First-principles data

Cu₂O(100) surface with 5.6 bridging OH per nm² (a model of copper's native oxide), on which O-H* + MoO₂Br₂ has given O-MoO₂Br* + HBr, carrying that product, reaction MoO2Br* + H2 → MoHO2* + HBr, in-plane cell area 1.43 nm² by r²SCAN+rVV10 => q_Bader of the reacting Mo atom at the transition state 2.44 e, q_Bader of the reacting Br atom at the transition state -0.45 e
clean Mo(110), reaction CoCp(CO)2 → Co(C5H5)(CO)* + CO* (CoCp(CO)2 = dicarbonyl(cyclopentadienyl)cobalt), in-plane cell area 1.12 nm² by r²SCAN+rVV10 => q_Bader of the reacting Mo atom at the transition state 0.52 e, q_Bader of the reacting Co atom at the transition state 0.40 e, q_Bader of the reacting C atom at the transition state 0.13 e
clean Ir(111), reaction MoO2Cl2 → MoO2Cl* + Cl* at a full inhibitor layer of (dimethylamino)trimethylsilane (bound by SiMe3(NMe2) → SiC5H14N* + ½ H2; 1.9 per nm²), less one molecule per cell,, in-plane cell area 1.59 nm² by r²SCAN+rVV10 => q_Bader of the reacting Mo atom at the transition state 2.02 e, q_Bader of the reacting Cl atom at the transition state -0.47 e
clean W(110), reaction MoOCl4 → MoOCl3* + Cl* at a full inhibitor layer of butanethiol (bound by BuSH → C4H9S* + ½ H2; 6.1 per nm²), in-plane cell area 1.48 nm² by r²SCAN+rVV10 (remark: the inhibitors move aside, over an unknown barrier) => q_Bader of the reacting Mo atom at the transition state 1.37 e, q_Bader of the reacting Cl atom at the transition state -0.64 e
native oxide of molybdenum, modeled as amorphous MoO₃ with 4.1 OH per nm², reaction Mo(C6H6)2 → C12H11Mo* + H* (by C-H scission, and then H2O leaves to the gas, taking the surface's OH with it), in-plane cell area 1.46 nm² by r²SCAN+rVV10 (remark: a structure isn't fully relaxed; its electronic state is in doubt; one patch of a glass that a learned potential made; other bonds change too) => q_Bader of the reacting Mo atom at the transition state 2.56 e, q_Bader of the reacting O atom at the transition state -1.14 e, q_Bader of the reacting C atom at the transition state -0.42 e, q_Bader of the reacting H atom at the transition state 0.42 e
clean Ru(101̄0), reaction MoO2Cl2 → MoO2Cl* + Cl* at a full inhibitor layer of (dimethylamino)trimethylsilane (bound by SiMe3(NMe2) → SiC5H14N* + ½ H2; 2.2 per nm²), in-plane cell area 0.92 nm² by r²SCAN+rVV10 (remark: r2SCAN+rVV10's magnetism here may be an artefact) => q_Bader of the reacting Mo atom at the transition state 1.83 e, q_Bader of the reacting Cl atom at the transition state -0.52 e
amorphous TiO₂ surface model with OH at 4.1 nm⁻² and a bound Mo(C₆H₆) species produced from Mo(C₆H₆)₂ with loss of C₆H₆, reaction Mo(C6H6)* + H2 → MoH(C6H6·H)*, in-plane cell area 1.46 nm² by r²SCAN+rVV10 (remark: one patch of a glass that a learned potential made; the precursor's own reaction is doubtful; the reference surface relaxed to a lower form) => q_Bader of the reacting Mo atom at the transition state 1.39 e, q_Bader of the reacting C atom at the transition state -0.08 e
bare Cu(111), reaction Mo(PhEt)2 → Mo(PhEt)* + PhEt* (Mo(PhEt)2 = bis(ethylbenzene)molybdenum), 1.48 nm² cell by r²SCAN+rVV10 (remark: the saddle covers only part of the step) => q_Bader of the reacting Mo atom at the transition state 1.10 e